* CuAu-ordered CuGaS2 (P-4m2): r²SCAN enthalpy of formation -0.7 eV atom⁻¹
* TlCu2Te2 (I4/mmm): r²SCAN enthalpy of formation -0.2 eV atom⁻¹; vs lab value: formation enthalpy -92 kJ/mol (298 K, EMF)
* Ca3Pt (P6322): r²SCAN enthalpy of formation -0.6 eV atom⁻¹
* LaTi<sub>2</sub>O<sub>5</sub>F (P1, triclinic): GGA-PBEsol enthalpy of formation -3.4 eV atom⁻¹